[PBEsol+D3] Hg2Cd3ZnS4Se2 [P1, triclinic] (remark: doubtful: it includes the strain energy of another functional's geometry): energy of mixing from Cd3Hg3S4Se2 and Zn3Cd3S4Se2 in the P1 structure = -7.350 meV/atom